Simulation summary

We ran r²SCAN on the (010) surface plane of SrPdGa<sub>2</sub> in Cmcm, No. 63 and found that its work function φ is 2.3 eV. When the (213) surface plane of V<sub>5</sub>GeSi<sub>2</sub> in I4/mcm, No. 140 is calculated with PBEsol, the work function φ is 4.4 eV. We ran r²SCAN on the (013) surface plane of MnP-type palladium monosilicide in Pnma, No. 62 and found that its work function φ is 4.7 eV. We ran r²SCAN on the (010) surface plane of YPdSi in Pmmn, No. 59 and found that its work function φ is 2.3 eV. When the (10-12) surface plane of Fe<sub>5</sub>Si<sub>3</sub> in P6<sub>3</sub>/mcm, No. 193 is calculated with r²SCAN, the work function φ is 4.7 eV. We ran r²SCAN on the (31-3) surface plane of Pd<sub>5</sub>Au<sub>5</sub>In<sub>2</sub> in C2/m, No. 12 and found that its work function φ is 4.9 eV. When the (102) surface plane of HgPb<sub>3</sub> in P4/mmm, No. 123 is calculated with r²SCAN, the work function φ is 3.9 eV. We ran r²SCAN on the (112) surface plane of TiWSi in Pnma, No. 62 and found that its work function φ is 4.4 eV. We ran r²SCAN on the (107) surface of La4SiO2 in I4/mmm and found that its work function φ is 2.8 eV. When the (112) surface plane of TaFePt<sub>2</sub> in I4/mmm, No. 139 is calculated with r²SCAN, the work function φ is 5.0 eV. When the (111) surface of Y12Co6Si in Im-3 is calculated with r²SCAN, the work function φ is 3.4 eV. We ran r²SCAN+rVV10 on the (151) surface plane of LaSn<sub>2</sub> in Cmmm, No. 65 and found that its work function φ is 3.4 eV.